Simulation summary

HSE06 hybrid DFT run on wurtzite ZnO (P63mc), Ag on Zn's site next to a vacancy of Zn, in its lowest form at each charge (remark: not checked against measurements) finished: V_rel (q = -2, EF = VBM) = 6.8 Å^3, Ω_rel for q = -2 with EF at the conduction-band minimum = 1.6 Å^3, strain derivative of the defect formation energy, dE_f/dε, for biaxial tension in the (001) plane, q = -2, EF at the VBM = -72 meV/%, dE_f/dε for uniaxial stress ∥ [100] (ε > 0 in tension, q = -2, EF = E_VBM, min. over orientations) = -24 meV/%, max ∂E_form/∂ε for [100] uniaxial stress, tension positive, maximum taken over orientations, charge state q = -2, εF = VBM = -18 meV/%
DD-r²SCAN run on InP, Se substitutional on P, energetically preferred configuration in each charge state finished: V_rel (q = +1, EF = VBM) = 8.5 Å^3, Ω_rel for q = +1 with EF at the conduction-band minimum = 22.6 Å^3, strain derivative of the defect formation energy, dE_f/dε, for biaxial tension in the (001) plane, q = +1, EF at the VBM = -34 meV/%, rate of change of formation energy with axial tensile strain, stress applied along [110] only, charge +1, electron chemical potential at the valence band maximum = -17 meV/%